{"formula": "the gas-phase ligand exchange Rh(C2H4)2Cp + Al(CH3)3 → Rh(C2H4)2(CH3) + Al(CH3)2Cp", "xc": "transition-state theory with Eckart tunneling on PW6B95-D3(BJ)//ωB97X-D3(BJ)", "remark": "not checked against measurements", "log10 k_HPL at 100 °C (k in cm³/molecule/s)": -27.3, "log10 k_HPL at 200 °C (k in cm³/molecule/s)": -25.0, "log10 k_HPL at 300 °C (k in cm³/molecule/s)": -23.4, "log10 k_HPL at 400 °C (k in cm³/molecule/s)": -22.3}
{"formula": "ligand redistribution MoF6(g) + AlH(CH3)2(g) → MoHF5(g) + Al(CH3)2F(g)", "xc": "transition-state theory with Eckart tunneling on PW6B95-D3(BJ)//ωB97X-D3(BJ)", "remark": "not checked against measurements; overstated, as the saddle lies below the reactants; the pair may be trapped as a complex", "log10 k_HPL at 100 °C (k in cm³/molecule/s)": -13.0, "log10 k_HPL at 200 °C (k in cm³/molecule/s)": -13.2, "log10 k_HPL at 300 °C (k in cm³/molecule/s)": -13.3, "log10 k_HPL at 400 °C (k in cm³/molecule/s)": -13.4}
{"formula": "gas-phase reaction HfCl4 + cyclo[NHSiH2NHSiH2] → Hf(cyclo[NSiH2NHSiH2])Cl3 + HCl", "case": "second reactant: a molecular model of a silazane ring of two Si; surface modeled: silicon nitride", "xc": "transition-state theory with Eckart tunneling on PW6B95-D3(BJ)//ωB97X-D3(BJ)", "remark": "not checked against measurements; a structure keeps a stray imaginary mode", "log10 k_HPL at 100 °C (k in cm³/molecule/s)": -21.1, "log10 k_HPL at 200 °C (k in cm³/molecule/s)": -19.7, "log10 k_HPL at 300 °C (k in cm³/molecule/s)": -18.8, "log10 k_HPL at 400 °C (k in cm³/molecule/s)": -18.1}
{"formula": "the gas-phase abstraction Rh(acac)(cod) + H → Rh(cyclo[CH2CH2CHCHCH2CHCHCH])(acac) + H2", "case": "acac: acetylacetonate, cod: 1,5-cyclooctadiene", "xc": "transition-state theory with Eckart tunneling on PBE0-D3(BJ)//ωB97X-D3(BJ)", "remark": "not checked against measurements", "log10 k_HPL at 100 °C (k in cm³/molecule/s)": -11.0, "log10 k_HPL at 200 °C (k in cm³/molecule/s)": -10.9, "log10 k_HPL at 300 °C (k in cm³/molecule/s)": -10.8, "log10 k_HPL at 400 °C (k in cm³/molecule/s)": -10.7}
{"formula": "vapor-phase oxidative addition (OA) step Ru(CH2CHCH2)2 + H2 → RuH2(CH2CHCH2)2", "xc": "transition-state theory with Eckart tunneling on PW6B95-D3(BJ)//ωB97X-D3(BJ)", "remark": "the same calculation in ωB97M-V missed its lab check on rates; in ωB97M-V at 300 °C it's limited by collisions, so only an upper bound; overstated, as the saddle lies below the reactants; may be far slower at low pressure", "log10 k_HPL at 100 °C (k in cm³/molecule/s)": -8.8, "log10 k_HPL at 200 °C (k in cm³/molecule/s)": -8.8, "log10 k_HPL at 300 °C (k in cm³/molecule/s)": -8.7, "log10 k_HPL at 400 °C (k in cm³/molecule/s)": -8.8}
{"formula": "the gas-phase reaction H2O + cyclo[NHSiH2NHSiH2] → NH2SiH2NHSiH2OH", "case": "second reactant: a molecular model of a silazane ring of two Si; surface modeled: silicon nitride", "xc": "transition-state theory with Eckart tunneling on PBE0-D3(BJ)//ωB97X-D3(BJ)", "remark": "not checked against measurements; a structure keeps a stray imaginary mode", "log10 k_HPL at 100 °C (k in cm³/molecule/s)": -20.4, "log10 k_HPL at 200 °C (k in cm³/molecule/s)": -19.0, "log10 k_HPL at 300 °C (k in cm³/molecule/s)": -18.0, "log10 k_HPL at 400 °C (k in cm³/molecule/s)": -17.3}
{"formula": "the gas-phase ligand exchange MoO2(acac)2 + Si2H6 → MoH(O)2(acac) + CH3C(O)CHC(CH3)OSiH2SiH3", "case": "acac: acetylacetonate", "xc": "transition-state theory with Eckart tunneling on PW6B95-D3(BJ)//ωB97X-D3(BJ)", "remark": "not checked against measurements; part of the path wasn't followed, so the barrier may be higher", "log10 k_HPL at 100 °C (k in cm³/molecule/s)": -32.5, "log10 k_HPL at 200 °C (k in cm³/molecule/s)": -28.8, "log10 k_HPL at 300 °C (k in cm³/molecule/s)": -26.4, "log10 k_HPL at 400 °C (k in cm³/molecule/s)": -24.7}
{"formula": "the gas-phase abstraction TiF4 + SiH3 → TiF3 + SiH3F", "xc": "transition-state theory with Eckart tunneling on CCSD(T)//ωB97X-D3(BJ)", "remark": "not checked against measurements; its basis overbinds saddles with such heavy atoms, so the barrier is probably too low", "log10 k_HPL at 100 °C (k in cm³/molecule/s)": -17.6, "log10 k_HPL at 200 °C (k in cm³/molecule/s)": -16.5, "log10 k_HPL at 300 °C (k in cm³/molecule/s)": -15.7, "log10 k_HPL at 400 °C (k in cm³/molecule/s)": -15.1}
{"formula": "gas-phase ligand exchange Cu(Me-amd) + AlH3 → CuH + AlH2(Me-amd)", "case": "Me-amd: N,N'-dimethylacetamidinate", "xc": "transition-state theory with Eckart tunneling on ωB97M-V//ωB97X-D3(BJ)", "remark": "not checked against measurements; in ωB97M-V at 300 °C it's limited by collisions, so only an upper bound; overstated, as the saddle lies below the reactants; the pair may be trapped as a complex", "log10 k_HPL at 100 °C (k in cm³/molecule/s)": -9.4, "log10 k_HPL at 200 °C (k in cm³/molecule/s)": -9.3, "log10 k_HPL at 300 °C (k in cm³/molecule/s)": -9.3, "log10 k_HPL at 400 °C (k in cm³/molecule/s)": -9.2}
{"formula": "the gas-phase reaction HCl + SiH3OSiOSiH3 → SiHCl(OSiH3)2", "case": "second reactant: a molecular model of a twofold Si, which is a silylene; surface modeled: silica", "xc": "transition-state theory with Eckart tunneling on PW6B95-D3(BJ)//ωB97X-D3(BJ)", "remark": "not checked against measurements", "log10 k_HPL at 100 °C (k in cm³/molecule/s)": -19.1, "log10 k_HPL at 200 °C (k in cm³/molecule/s)": -17.9, "log10 k_HPL at 300 °C (k in cm³/molecule/s)": -17.0, "log10 k_HPL at 400 °C (k in cm³/molecule/s)": -16.4}
{"formula": "the gas-phase ligand exchange Rh(CH2CHCH2)(CO)2 + AlCl3 → RhCl(CO)2 + Al(CH2CHCH2)Cl2", "xc": "transition-state theory with Eckart tunneling on ωB97M-V//ωB97X-D3(BJ)", "remark": "not checked against measurements; in ωB97M-V at 300 °C it's limited by the products' separation, so only an upper bound; overstated, as the saddle lies below the reactants", "log10 k_HPL at 100 °C (k in cm³/molecule/s)": -30.6, "log10 k_HPL at 200 °C (k in cm³/molecule/s)": -25.7, "log10 k_HPL at 300 °C (k in cm³/molecule/s)": -22.6, "log10 k_HPL at 400 °C (k in cm³/molecule/s)": -20.3}
{"formula": "the gas-phase protolysis TiCl4 + HN(CH3)2 → Ti(N(CH3)2)Cl3 + HCl", "xc": "transition-state theory with Eckart tunneling on PBE0-D3(BJ)//ωB97X-D3(BJ)", "remark": "the same calculation in ωB97M-V missed its lab check on rates", "log10 k_HPL at 100 °C (k in cm³/molecule/s)": -19.3, "log10 k_HPL at 200 °C (k in cm³/molecule/s)": -18.2, "log10 k_HPL at 300 °C (k in cm³/molecule/s)": -17.4, "log10 k_HPL at 400 °C (k in cm³/molecule/s)": -16.9}
{"formula": "the gas-phase reaction MoOF4 + Si(NH2)4 → Mo(NHSi(NH2)3)(OH)F4", "case": "second reactant: a molecular model of an amino group; surface modeled: silicon nitride", "xc": "transition-state theory with Eckart tunneling on r²SCAN-D4//ωB97X-D3(BJ)", "remark": "not checked against measurements; another of the model's groups binds in the highest saddle, which may lie too low; part of the path wasn't followed, so the barrier may be higher", "log10 k_HPL at 100 °C (k in cm³/molecule/s)": -25.0, "log10 k_HPL at 200 °C (k in cm³/molecule/s)": -23.2, "log10 k_HPL at 300 °C (k in cm³/molecule/s)": -21.9, "log10 k_HPL at 400 °C (k in cm³/molecule/s)": -21.0}
{"formula": "homogeneous gas reaction SiH(CH3)3 + SiH2 → CH3SiH2SiH(CH3)CH3 (bond insertion)", "xc": "transition-state theory with Eckart tunneling on CCSD(T)//ωB97X-D3(BJ)", "remark": "the same calculation in ωB97M-V missed its lab check on rates; may be far slower at low pressure", "log10 k_HPL at 100 °C (k in cm³/molecule/s)": -21.2, "log10 k_HPL at 200 °C (k in cm³/molecule/s)": -19.7, "log10 k_HPL at 300 °C (k in cm³/molecule/s)": -18.6, "log10 k_HPL at 400 °C (k in cm³/molecule/s)": -17.9}
{"formula": "vapor-phase conversion of TiF4 to Ti(CH3CH(CH3)O)F3 by protonolysis with CH3CH(CH3)OH (byproduct HF)", "xc": "transition-state theory with Eckart tunneling on CCSD(T)//ωB97X-D3(BJ)", "remark": "the same calculation in ωB97M-V missed its lab check on rates; its basis overbinds saddles with such heavy atoms, so the barrier is probably too low", "log10 k_HPL at 100 °C (k in cm³/molecule/s)": -15.5, "log10 k_HPL at 200 °C (k in cm³/molecule/s)": -15.4, "log10 k_HPL at 300 °C (k in cm³/molecule/s)": -15.3, "log10 k_HPL at 400 °C (k in cm³/molecule/s)": -15.2}
{"formula": "vapor-phase oxidative addition (OA) step Pt(CH3)2(CO)2 + NH3 → PtH(CH3)2(NH2)(CO)2", "xc": "transition-state theory with Eckart tunneling on CCSD(T)//ωB97X-D3(BJ)", "remark": "the same calculation in ωB97M-V missed its lab check on rates; may be far slower at low pressure; its basis overbinds saddles with such heavy atoms, so the barrier is probably too low", "log10 k_HPL at 100 °C (k in cm³/molecule/s)": -50.8, "log10 k_HPL at 200 °C (k in cm³/molecule/s)": -43.0, "log10 k_HPL at 300 °C (k in cm³/molecule/s)": -37.8, "log10 k_HPL at 400 °C (k in cm³/molecule/s)": -34.1}
{"formula": "gas-phase protolysis Mo(CH2CHCH2)Cp(CO)2 + CH3OH → Mo(CH3O)Cp(CO)2 + CH3CHCH2", "xc": "transition-state theory with Eckart tunneling on r²SCAN-D4//ωB97X-D3(BJ)", "remark": "the same calculation in ωB97M-V missed its lab check on rates; part of the path wasn't followed, so the barrier may be higher", "log10 k_HPL at 100 °C (k in cm³/molecule/s)": -23.4, "log10 k_HPL at 200 °C (k in cm³/molecule/s)": -21.5, "log10 k_HPL at 300 °C (k in cm³/molecule/s)": -20.3, "log10 k_HPL at 400 °C (k in cm³/molecule/s)": -19.4}
{"formula": "the gas-phase ligand exchange RuOF4 + SiH3N(CH3)2 → RuO(N(CH3)2)F3 + SiH3F", "xc": "transition-state theory with Eckart tunneling on ωB97M-V//ωB97X-D3(BJ)", "remark": "not checked against measurements; in ωB97M-V at 300 °C it's limited by collisions, so only an upper bound; overstated, as the saddle lies below the reactants", "log10 k_HPL at 100 °C (k in cm³/molecule/s)": -9.5, "log10 k_HPL at 200 °C (k in cm³/molecule/s)": -9.5, "log10 k_HPL at 300 °C (k in cm³/molecule/s)": -9.4, "log10 k_HPL at 400 °C (k in cm³/molecule/s)": -9.5}
{"formula": "the gas-phase addition MoO2Cl2 + HCl → MoO(OH)Cl3", "xc": "transition-state theory with Eckart tunneling on r²SCAN-D4//ωB97X-D3(BJ)", "remark": "not checked against measurements; part of the path wasn't followed, so the barrier may be higher; may be far slower at low pressure", "log10 k_HPL at 100 °C (k in cm³/molecule/s)": -20.0, "log10 k_HPL at 200 °C (k in cm³/molecule/s)": -18.6, "log10 k_HPL at 300 °C (k in cm³/molecule/s)": -17.7, "log10 k_HPL at 400 °C (k in cm³/molecule/s)": -17.0}
{"formula": "gas-phase reaction Ru(cyclo[CHCHCHCHN])(EtCp) + Si(OH)(OSiH3)3 → Ru(EtCp)(OH) + Si(OSiH3)3(cyclo[NCHCHCHCH])", "case": "second reactant: a molecular model of a lone silanol; surface modeled: silica", "xc": "transition-state theory with Eckart tunneling on r²SCAN-D4//ωB97X-D3(BJ)", "remark": "not checked against measurements; in ωB97M-V at 300 °C it's limited by the products' separation, so only an upper bound", "log10 k_HPL at 100 °C (k in cm³/molecule/s)": -37.4, "log10 k_HPL at 200 °C (k in cm³/molecule/s)": -31.3, "log10 k_HPL at 300 °C (k in cm³/molecule/s)": -27.4, "log10 k_HPL at 400 °C (k in cm³/molecule/s)": -24.7}
{"formula": "gas-phase oxidative addition MoCp(CO)(NO) + H2O → MoHCp(OH)(CO)(NO)", "xc": "transition-state theory with Eckart tunneling on r²SCAN-D4//ωB97X-D3(BJ) (ωB97X-V for some structures)", "remark": "the same calculation in ωB97M-V missed its lab check on rates; may be far slower at low pressure", "log10 k_HPL at 100 °C (k in cm³/molecule/s)": -11.2, "log10 k_HPL at 200 °C (k in cm³/molecule/s)": -11.7, "log10 k_HPL at 300 °C (k in cm³/molecule/s)": -12.0, "log10 k_HPL at 400 °C (k in cm³/molecule/s)": -12.2}
{"formula": "ligand redistribution ZrCl4(g) + SiH2I2(g) → ZrCl3I(g) + SiH2ClI(g)", "xc": "transition-state theory with Eckart tunneling on PBE0-D3(BJ)//ωB97X-D3(BJ)", "remark": "not checked against measurements", "log10 k_HPL at 100 °C (k in cm³/molecule/s)": -24.9, "log10 k_HPL at 200 °C (k in cm³/molecule/s)": -22.8, "log10 k_HPL at 300 °C (k in cm³/molecule/s)": -21.3, "log10 k_HPL at 400 °C (k in cm³/molecule/s)": -20.3}
{"formula": "ligand redistribution NbF5(g) + SiCl4(g) → NbClF4(g) + SiCl3F(g)", "xc": "transition-state theory with Eckart tunneling on PBE0-D3(BJ)//ωB97X-D3(BJ)", "remark": "not checked against measurements", "log10 k_HPL at 100 °C (k in cm³/molecule/s)": -23.9, "log10 k_HPL at 200 °C (k in cm³/molecule/s)": -21.9, "log10 k_HPL at 300 °C (k in cm³/molecule/s)": -20.6, "log10 k_HPL at 400 °C (k in cm³/molecule/s)": -19.6}
{"formula": "gas-phase proton-transfer reaction SiH3CH3 + HCl → SiH3Cl + CH4", "xc": "transition-state theory with Eckart tunneling on PBE0-D3(BJ)//ωB97X-D3(BJ)", "remark": "the same calculation in ωB97M-V missed its lab check on rates", "log10 k_HPL at 100 °C (k in cm³/molecule/s)": -34.5, "log10 k_HPL at 200 °C (k in cm³/molecule/s)": -29.9, "log10 k_HPL at 300 °C (k in cm³/molecule/s)": -26.9, "log10 k_HPL at 400 °C (k in cm³/molecule/s)": -24.7}
{"formula": "homogeneous gas reaction VCl4 + H → VCl3 + HCl (abstraction by H)", "xc": "transition-state theory with Eckart tunneling on r²SCAN-D4//ωB97X-D3(BJ)", "remark": "not checked against measurements", "log10 k_HPL at 100 °C (k in cm³/molecule/s)": -9.1, "log10 k_HPL at 200 °C (k in cm³/molecule/s)": -9.3, "log10 k_HPL at 300 °C (k in cm³/molecule/s)": -9.3, "log10 k_HPL at 400 °C (k in cm³/molecule/s)": -9.4}
{"formula": "vapor-phase oxidative addition (OA) step Co(CO)3 + H2 → CoH2(CO)3", "xc": "transition-state theory with Eckart tunneling on PBE0-D3(BJ)//ωB97X-D3(BJ)", "remark": "the same calculation in ωB97M-V missed its lab check on rates; a lower saddle may exist; may be far slower at low pressure", "log10 k_HPL at 100 °C (k in cm³/molecule/s)": -16.8, "log10 k_HPL at 200 °C (k in cm³/molecule/s)": -15.7, "log10 k_HPL at 300 °C (k in cm³/molecule/s)": -14.9, "log10 k_HPL at 400 °C (k in cm³/molecule/s)": -14.4}
{"formula": "gas-phase silylation Rh(C2H4)2(acac) + SiH4 → Rh(C2H4)2(SiH3) + Hacac", "case": "Hacac: acetylacetone (enol), acac: acetylacetonate", "xc": "transition-state theory with Eckart tunneling on ωB97M-V//ωB97X-D3(BJ)", "remark": "not checked against measurements", "log10 k_HPL at 100 °C (k in cm³/molecule/s)": -27.3, "log10 k_HPL at 200 °C (k in cm³/molecule/s)": -24.0, "log10 k_HPL at 300 °C (k in cm³/molecule/s)": -21.9, "log10 k_HPL at 400 °C (k in cm³/molecule/s)": -20.3}
{"formula": "gas-phase ligand exchange Ni(CH2CHCH2)Cp + AlH3 → NiH(CH2CHCH2) + AlH2Cp", "xc": "transition-state theory with Eckart tunneling on PBE0-D3(BJ)//ωB97X-D3(BJ)", "remark": "not checked against measurements; in ωB97M-V at 300 °C it's limited by the products' separation, so only an upper bound; overstated, as the saddle lies below the reactants", "log10 k_HPL at 100 °C (k in cm³/molecule/s)": -22.6, "log10 k_HPL at 200 °C (k in cm³/molecule/s)": -19.3, "log10 k_HPL at 300 °C (k in cm³/molecule/s)": -17.1, "log10 k_HPL at 400 °C (k in cm³/molecule/s)": -15.6}
{"formula": "SiH2Cl2 + Si2Cl6 → SiHCl2SiCl3 + SiHCl3 (silylation, gas phase)", "xc": "transition-state theory with Eckart tunneling on r²SCAN-D4//ωB97X-D3(BJ)", "remark": "not checked against measurements", "log10 k_HPL at 100 °C (k in cm³/molecule/s)": -52.2, "log10 k_HPL at 200 °C (k in cm³/molecule/s)": -44.4, "log10 k_HPL at 300 °C (k in cm³/molecule/s)": -39.3, "log10 k_HPL at 400 °C (k in cm³/molecule/s)": -35.7}
{"formula": "gas-phase reaction C6H5NH2 + Si(NH2)(OSiH3)3 → NH3 + Si(OSiH3)3(NHC6H5)", "case": "second reactant: a molecular model of an amino group on oxide; surface modeled: silicon oxynitride", "xc": "transition-state theory with Eckart tunneling on r²SCAN-D4//ωB97X-D3(BJ)", "remark": "not checked against measurements", "log10 k_HPL at 100 °C (k in cm³/molecule/s)": -32.5, "log10 k_HPL at 200 °C (k in cm³/molecule/s)": -29.5, "log10 k_HPL at 300 °C (k in cm³/molecule/s)": -27.5, "log10 k_HPL at 400 °C (k in cm³/molecule/s)": -26.1}
{"formula": "gas-phase proton-transfer reaction MoO2I2 + N2H4 → MoO2(NH2NH)I + HI", "xc": "transition-state theory with Eckart tunneling on PBE0-D3(BJ)//ωB97X-D3(BJ)", "remark": "the same calculation in ωB97M-V missed its lab check on rates", "log10 k_HPL at 100 °C (k in cm³/molecule/s)": -14.3, "log10 k_HPL at 200 °C (k in cm³/molecule/s)": -14.5, "log10 k_HPL at 300 °C (k in cm³/molecule/s)": -14.6, "log10 k_HPL at 400 °C (k in cm³/molecule/s)": -14.7}
{"formula": "gas-phase reaction MoCl5 + SiH(NH2)3 → MoHCl4 + SiCl(NH2)3", "case": "second reactant: a molecular model of a hydride on nitride; surface modeled: silicon nitride", "xc": "transition-state theory with Eckart tunneling on PW6B95-D3(BJ)//ωB97X-D3(BJ)", "remark": "not checked against measurements; overstated, as the saddle lies below the reactants", "log10 k_HPL at 100 °C (k in cm³/molecule/s)": -14.5, "log10 k_HPL at 200 °C (k in cm³/molecule/s)": -14.8, "log10 k_HPL at 300 °C (k in cm³/molecule/s)": -15.0, "log10 k_HPL at 400 °C (k in cm³/molecule/s)": -15.1}